monoclinic Zr5Ti7O24 in No. 7, antisite titanium on the zirconium sublattice (Ti_Zr), 2a site at (0, 0.08, 0) by r2SCAN with HSE06 band edges (remark: Its formation energy is below zero at every Fermi level, so either the crystal takes up this defect in bulk, or a competing phase that would limit it isn't listed) → transition level above valence band (+2/0) 0.74 eV, transition level below conduction band (+2/0) 4.10 eV